Calculated properties

Formula & Method & Remark & log10 of the thermal desorption rate constant k$_{des}$ in s⁻¹ at 200 °C & log10 of the thermal desorption rate constant k$_{des}$ in s⁻¹ at 300 °C & log10 of the thermal desorption rate constant k$_{des}$ in s⁻¹ at 400 °C \\
\hline
MoBr$_3$ on a tetragonal MoSi$_2$(110) surface terminated by both Mo and Si atoms & detailed balance with unit sticking on rev-vdW-DF2 & this method missed its lab check on binding energies & -35.7 & -26.3 & -19.7 \\